Compound, Method, Nearest-neighbour distance to Os at the saddle point for the most facile hop [angstrom], "Height h at the TS of the most favorable hop, above the top atom of the clean surface [angstrom]", Atoms-in-molecules (AIM) charge at the saddle point of the minimum-barrier hop [e], Unsigned Hirshfeld spin moment of the adatom in the transition state for the easiest hop [Bohr magnetons]
Al adatom on Os(0001), r²SCAN+rVV10, 2.43, 1.94, 1.25, 0.00